Simulation summary

tetragonal HfSnGe2O8 (#82), point defect V_O^{×} (2-fold site), supercell of 24 atoms | PBE0 | computed widest gap near the Fermi level: 3.389 eV | computed gap between filled and empty levels: 3.389 eV
tetragonal ordered In0.5Al0.5N (#122) | r2SCAN | computed band gap: 1.85 eV [experimental value: In0.5Al0.5N (alloy, wurtzite, P63mc): optical gap 2.56 eV (film, sputtered on sapphire, degenerate n-type 10^20-10^21 cm-3, Burstein-Moss shifted)]
MgTiO3 (C2/m), (100) surface, 6.3 Å film | PBE | mean distance to the nearest neighbour: 1.876 Å | distance between the film's outermost nuclei: 6.253 Å | shortest distance between two atoms: 1.814 Å
tetragonal ordered Hf0.5Zr0.5Zn (#99) | MACE-MPA-0 (machine-learned potential) | volume: 18.6 Å³ per atom
cubic lithium antimonide (Li3Sb) (#221), point defect V_Li^{×} (site 1 of 2), supercell of 32 atoms | r2SCAN | mean outward shift of the defect site's first shell of neighbours: -0.020 Å | largest shift of a host atom: 0.120 Å
trigonal TaNbN(11-20) (#156), 6.2 Å thick | PBEsol | mean distance to the nearest neighbour: 2.075 Å | distance between the film's outermost nuclei: 4.608 Å | shortest distance between two atoms: 2.016 Å
cubic CaAu5 (#216), point defect V_Au^{×} (16-fold site), supercell of 24 atoms | PBEsol | mean outward shift of the defect site's first shell of neighbours: -0.005 Å | largest shift of a host atom: 0.017 Å
rhombohedral ordered Ga0.5Al0.5P(11-20) (#160), 7.8 Å thick | PBEsol | ionization potential: 5.61 eV
tetragonal TiRu2Al(110) (#123), 10.7 Å thick | PBE | work function: 4.61 eV
WCr2Si6 (C222) | LDA (remark: doubtful: it includes the strain energy of another functional's geometry) | formation energy: -0.40 eV per atom
tetragonal lithium gallate (LiGaO2) (#123), (110) slab, 6.4 Å thick | PBE+D3(BJ) | surface energy: 0.89 J/m²
rhombohedral magnesium indium selenide (MgIn2Se4) (#166), freestanding sheet, 2 monolayers | vdW-DF-cx | cleavage energy: 0.29 J/m²
orthorhombic HfTa2C3(001) (#71), 19.2 Å thick | PBE | surface energy: 3.61 J/m²
potassium nitrate phase IV(010) (#62), 10.6 Å thick | LDA | computed band gap: 2.38 eV
monoclinic NbMoS3Se (#8) | PBE+D3(BJ) | lattice constant a: 12.02 Å | lattice constant b: 3.264 Å | lattice constant c: 5.658 Å | density: 5.509 g/cm³ | mean distance to the nearest neighbour: 2.436 Å | β of the conventional cell: 98.64 °
monoclinic In3Sb3SeS8 (#8) | PBE+D3(BJ) | volume: 23.2 Å³ per atom
hexagonal ordered Ta0.5Nb0.5C (#187), point defect V_C^{×} (next to 2 Nb and 3 Ta), supercell of 32 atoms | r2SCAN | density of states within about 0.4 eV of the Fermi level: 0.380 states/eV per atom
LiZn, (111)-oriented film, ≈14 Å thick, Li → Cu substitution at the outermost Li sites | PBE | work function: 4.29 eV
2H-tungsten ditelluride, freestanding sheet, 4 monolayers | HSE06@PBE | ionization potential: 4.75 eV
tetragonal CoRuGeSi (#99) | MACE-MPA-0 (machine-learned potential) | volume: 13.2 Å³ per atom
β-beryllium oxide(001), 12.1 Å thick | PBE+D3 | ionization potential: 6.96 eV
rhombohedral CdGeSe3 (#160), freestanding sheet, 3 monolayers | rVV10 | mean distance to the nearest neighbour: 2.724 Å | height between the outermost atoms: 24.04 Å | mean spacing of the layers: 8.770 Å
Ni3In2Sb2, (001)-oriented film, ~10 Å thick, indexed on the ordered crystal's axes | PW91 (remark: doubtful) | density of states within about 0.2 eV of the Fermi level: 0.642 states/eV per atom
tetragonal Cs2PdI6(100) (#139), 4.6 Å thick | HSE06@PBE | electron affinity: 4.60 eV